Computed values

Crystal	Symmetry	Case	Method	Remark	Result
uncovered (0001) face of ruthenium	-	Al atom (in AlCl2; bonded to 2 Cl, and to 3 Ru of the surface) of reacted AlCl3 (split into AlCl2 (on Ru) and Cl (on Ru)), areal coverage of 0.99 per square nanometer	RPBE ΔSCF on r2SCAN+rVV10 geometries	its lab check passed, but had no case like this; its calibration, in a metal, may not carry over; other products may be lower	core-level Al 2p3/2 binding energy (from the Fermi level, calibrated to one measured line) 72.99 eV
fluorine substituting for oxygen in amorphous InGaZnO4	-	on the site of the oxygen atom that had bonds of 1.86, 1.97 and 2.21 Å to Ga, Zn and In, EF at the bottom of the conduction band, with respect to ½F2 and ½O2	HSE06 (relaxed in HSE06)	a learned potential made the glass; not checked against measurements; one site in one model	formation energy (charge +1) -0.62 eV
amorphous hydrogenated silicon carbonitride (a-SiCN:H) containing 39 at.% hydrogen (Si36N22C28H54 model)	-	reaction Si-H + HBr → Si-Br + H2 of one molecule with one Si-H bond, single site chosen for low product energy, bond length: 1.49 Å, attacked Si coordination: 1 H + 3 N, leaving H coordination: 1 Si	r2SCAN+rVV10	the glass is a bond-switching model	theoretical gap of the cell at Γ (before the molecule comes) 4.08 eV; theoretical gap of the cell at Γ (with the molecule beside it, before it reacts) 4.14 eV; theoretical gap of the cell at Γ (at the transition state) 2.96 eV; theoretical gap of the cell at Γ (in the product) 4.09 eV
(0001) face of beta-Si3N4 carrying 6.0 NH2 sites and 6.0 NH sites per nm²	-	band of the antisymmetric Si-N stretch of NH bonded to two Si (one mode per cell) at the reacting site after the step N-H* + SiMe3(NMe2) → N-SiMe2(NMe2)* + CH4, 1.5 nm² surface cell	rev-vdW-DF2	such values missed their lab check in r2SCAN+rVV10; the product may have lower forms	harmonic wavenumber 954 cm-1
dissociation of adsorbed CH3N into CH2N* and H* on Al-terminated θ-CuAl2(001)	-	-	RPBE//rev-vdW-DF2	-	activation barrier from the adsorbed reactant 1.39 eV
4-atom Mo cluster on the Mo(110) surface	-	most stable three-dimensional or standing geometry	r2SCAN+rVV10	-	shortest Mo-Mo distance within the cluster 2.32 Å; shortest distance to a surface Mo atom 2.50 Å; net Bader charge on the cluster 0.10 e; net Hirshfeld spin moment on the cluster 0.0 μB; adhesion energy against the free cluster frozen in this shape (positive if bound) 13.24 eV
the gas-phase oxidative addition Ir(acac)(CO)2 + NH3 → IrH(acac)(NH2)(CO)2	-	acac: acetylacetonate	transition-state theory with Eckart tunneling on PW6B95-D3(BJ)//ωB97X-D3(BJ)	the same calculation in ωB97M-V missed its lab check on rates; may be far slower at low pressure	log10 of the rate constant in cm³ molecule⁻¹ s⁻¹ (100 °C, high-pressure limit) -35.7; log10 of the rate constant in cm³ molecule⁻¹ s⁻¹ (200 °C, high-pressure limit) -30.8; log10 of the rate constant in cm³ molecule⁻¹ s⁻¹ (300 °C, high-pressure limit) -27.5; log10 of the rate constant in cm³ molecule⁻¹ s⁻¹ (400 °C, high-pressure limit) -25.1
single Ni atom on freestanding pristine monolayer 1T-ZrS2	-	-	HSE06+rVV10 on r2SCAN+rVV10 geometries	not checked against measurements	barrier to pass through the sheet from where it lands 2.49 eV
pair of neutral Ba and Pb atoms in vacuum	-	classical trajectories on the repulsive branch of the lowest potential curve found, at the stated c.m. energy	scalar-relativistic MP2	not checked against measurements; less sure, as one determinant describes the pair poorly	momentum-transfer cross section (at 1000 eV) 2.40 Å²; momentum-transfer cross section (at 3000 eV) 1.33 Å²
In-Zn-O in the amorphous phase (In:Zn at. ratio 1:1)	-	O atom (bonded to 2 In and 2 Zn; to 3 In and 2 Zn without the defect; 3.20 Å from the defect) at an O vacancy holding one H (charge +1; as H on metal; the missing O was bonded to 4 In; nearest metals In at 2.1 Å, In at 2.2 Å, In at 2.8 Å, Zn at 3.2 Å and In at 3.2 Å)	r2SCAN	not checked against measurements; a learned potential made the glass; includes a lasting rearrangement of the glass; without the cell's charged background, about 0.2 eV higher per unit of positive charge; with the core hole its sign may differ	initial-state O 1s binding-energy shift (relative to its element's mean in the defect-free film) -0.49 eV; initial-state O 1s binding-energy shift (relative to the same atom without the defect) -0.54 eV
hydroxylated m-HfO2(-111) slab with 2.3 singly coordinated and 2.3 bridge-bonded OH groups per nm² of surface	-	surface O atom (bonded to Hf, and to Hf of the adsorbate; accepting an H bond from O; 0.1 Å above the adsorbate-free surface's top heavy atom) beside reacted Hf(NMe2)4 (split into C6H18HfN3 (on Hf and O) and C2H7N (with H from the slab, with no bond to the surface)), areal coverage of 0.76 per square nanometer	PBEsol ΔSCF on r2SCAN+rVV10 geometries	its lab check passed, but had no case like this; other products may be lower	core-level O 1s binding energy (from the vacuum level of the adsorbate-free surface, calibrated to one measured line) 535.13 eV; core-level O 1s binding-energy shift (relative to the substrate's own line) -0.22 eV
reaction 4 Cu(s) + O2(g) → 2 Cu2O(s)	-	-	rev-vdW-DF2	not checked against measurements	electronic reaction energy -2.82 eV; reaction free energy with each gas at 1 bar (200 °C) -2.08 eV; reaction free energy with each gas at 1 bar (300 °C) -1.93 eV; reaction free energy with each gas at 1 bar (400 °C) -1.79 eV
neodymium-doped HfO2 in the polar Pca2_1 phase, Nd on 6.25% of cation sites with compensating V_O on 1.56% of O sites	-	(001) thin film under -2% epitaxial strain, equal biaxial, one Hf30Nd2O63 SQS supercell, single-domain, Cartesian 1 along the longest lattice vector of the polar cell, 3 along +P with fluorite as the zero of polarization	LDA	not checked against measurements	piezoelectric constant e33 -1.15 C/m²; piezoelectric constant e31 -0.69 C/m²; piezoelectric constant e32 -1.52 C/m²; piezoelectric constant e15 0.03 C/m²; piezoelectric constant e24 0.82 C/m²
orthorhombic zirconium silicide (ZrSi2)	Cmcm	B substituting for Si, Wyckoff 4c site of Si, shortest interatomic distance 2.60 Å (to Si)	r2SCAN	-	relaxation volume (216-site supercell) -7.1 Å³; distance from the defect atom to the nearest Si atom 2.45 Å; Bader charge of the B defect atom -0.87 e
Mg/Zr co-doped zinc-blende GaN (8.33% Mg and 8.33% Zr, as fractions of cation sites)	-	stress-free, Ga40Mg4Zr4N48 SQS supercell, one configuration	r2SCAN+rVV10	not checked against measurements	energy relative to the wurtzite phase 20.0 meV per formula unit
gas-phase reaction Al(acac)I2 → Al(acac)I + I	-	acac: acetylacetonate	a collision-limit estimate on PBE0-D3(BJ) with Lindemann falloff	not checked against measurements	log10 of an upper bound on the rate constant in s⁻¹ (300 °C, in 100 Pa of N2) -15.2
alpha-Al2O3	-	O vacancy, energetically preferred configuration in each charge state	HSE06	the supercell may bias an open shell's anisotropy; not checked against measurements	lowest principal value of the elastic dipole (positive if it expands the crystal) (charge +1, Fermi level at the valence band top) -2.4 eV; middle principal value of the elastic dipole (positive if it expands the crystal) (charge +1, Fermi level at the valence band top) -0.7 eV; highest principal value of the elastic dipole (positive if it expands the crystal) (charge +1, Fermi level at the valence band top) 6.4 eV
a-InGaZnO (In:Ga:Zn = 3:1:2)	-	In atom (bonded to 5 O at 2.06 to 2.17 Å), undefected host, quenched structure no. 6	r2SCAN	such values missed their lab check, which had only other elements; a learned potential made the glass	quadrupole coupling C_Q of ¹¹⁵In 116 MHz; field-gradient asymmetry η 0.28
gaseous SiCl3(NHtBu)	-	name: (tert-butylamino)trichlorosilane	ωB97X-D3(BJ)	-	zero-point energy 3.966 eV
gas-phase Cl⁺ formation via e⁻ + BiCl → Bi + Cl⁺ + 2e⁻	-	-	r2SCAN-D4//ωB97X-D3(BJ)	not checked against measurements	thermochemical threshold energy at 0 K 16.18 eV
freestanding ZrO2 membrane with (100) faces and 16 cation layers, derived from the tetragonal P42/nmc polymorph	-	3.6 x 3.6 x 5.2 Å reference cell for hkl, uncovered surfaces	r2SCAN+rVV10	not checked against measurements	mean cation Bader charge in cation layer 1 (counted from the surface, mean of both faces) 2.62 e; mean cation Bader charge in cation layer 2 (counted from the surface, mean of both faces) 2.65 e; mean cation Bader charge in cation layer 3 (counted from the surface, mean of both faces) 2.66 e; mean cation Bader charge in cation layer 4 (counted from the surface, mean of both faces) 2.69 e; mean cation Bader charge in cation layer 5 (counted from the surface, mean of both faces) 2.68 e; mean cation Bader charge in cation layer 6 (counted from the surface, mean of both faces) 2.69 e
bare Ru(0001) versus amorphous HfO2 with 6.7 OH per nm²	-	initial uptake of HfCl4 after the inhibitor bis(dimethylamino)dimethylsilane (100 Pa; a full layer wherever it stays), precursor at 10 Pa	transition-state theory on rev-vdW-DF2//r2SCAN+rVV10 (no better than guessing on published processes)	this method missed its lab check on sticking probabilities; first steps on ideal surfaces, not a film's selectivity; one patch of a glass that a learned potential made; the limits are for a further step that takes 1 s or no time; this approach missed its lab check on selectivity; uptake on HfO2 may be too high; uptake on Ru(0001) may be too high	lower limit of log10 of the uptake rate on Ru(0001) over that on HfO2 (150 °C) -5.2; lower limit of log10 of the uptake rate on Ru(0001) over that on HfO2 (250 °C) -7.5; lower limit of log10 of the uptake rate on Ru(0001) over that on HfO2 (350 °C) -9.0; upper limit of log10 of the uptake rate on Ru(0001) over that on HfO2 (150 °C) -2.1; upper limit of log10 of the uptake rate on Ru(0001) over that on HfO2 (250 °C) -0.6; upper limit of log10 of the uptake rate on Ru(0001) over that on HfO2 (350 °C) -0.4
gas-phase fragmentation of the SeO2(OH)⁻ anion to SeO(OH)⁻ and atomic oxygen	-	-	ωB97M-V//ωB97X-D3(BJ)	not checked against measurements	dissociation energy at 0 K 4.94 eV
single Ta adatom on clean TaC(100)	-	-	r2SCAN+rVV10	-	distance to the nearest C atom (at its lowest site) 1.92 Å; height above the clean surface's outermost atom (at its lowest site) 1.80 Å; Bader charge (at its lowest site) 0.34 e; magnitude of its Hirshfeld spin moment (at its lowest site) 0.00 μB